We ran r2SCAN+rVV10 on a ferroelectric Pca2_1 Hf₀.₅Zr₀.₅O₂(001) film sandwiched between W(110) electrodes under short-circuit conditions (8 cation planes thick, ordered alloy, bcc W strained to fit the film, abrupt single-domain model, polarization counted from cubic fluorite, polarized from bottom to top, with one added H atom between cation planes 4 and 5 from the bottom, one per 79 Å², neutral cell) (remark: not checked against measurements) and found that its raw formation energy of an added H atom with respect to H₂ at 0 K is 1.03 eV, its Bader electron transfer from the defect to the bottom electrode atoms is 0.12, its number of electrons accepted from the defect by the atoms of the top electrode itself, from Bader charge analysis is 0.09 and its Bader charge of the added H is 0.60 e.

When a Si atom (in C2H6ClSi; bonded to 2 C and Cl, and to Ti of the surface) of reacted SiMe2Cl2 (split into C2H6ClSi (on Ti) and Cl (on Ti)) on clean TiN(100) surface (coverage 0.86 per nm²) is calculated with r2SCAN on r2SCAN+rVV10 geometries (remark: other products may be lower), the ground-state Bader charge of Si is 1.65 e, the Bader charge of Si with the core hole (hole charge included) is 1.05 e and the ΔN_Bader of the adsorbate (core-hole state minus ground state, overestimates charge transfer) is 0.69.

When a Ga atom (bonded to 4 O; 3.64 Å from the defect) at an O vacancy holding one H (charge -1; as H on metal; the missing O was bonded to 2 In and 1 Ga; nearest metals Ga at 1.6 Å, In at 2.4 Å, In at 2.5 Å, Ga at 3.2 Å and Ga at 3.4 Å) in amorphous oxide of In and Ga in the atomic ratio 1:2 is calculated with DFT (r2SCAN) (remark: not checked against measurements; a learned potential made the glass; metals trap two of the electrons, and in HSE06 such forms are almost never as stable as charge +1; includes a lasting rearrangement of the glass; without the cell's charged background, about 0.2 eV higher per unit of positive charge; with the core hole its sign may differ), the initial-state Ga 1s binding energy relative to the average for gallium in the defect-free film is 0.39 eV and the initial-state ΔBE(Ga 1s) vs. the same atom without the defect is 0.58 eV.

When the Be-Ge pair (Be_Si–Ge_Si) in 4H-silicon carbide (4H polytype, charge -1, spin 1/2, on the hexagonal site of Si and the hexagonal site of Si, about C1 symmetry, nucleus: C with 4 Si at 1.89 to 1.90 Å, 2.96 Å from the atom with the most spin) is calculated with r2SCAN on HSE06 geometries, the integrated spin magnetization in the atom's Voronoi volume is 0.068 electrons.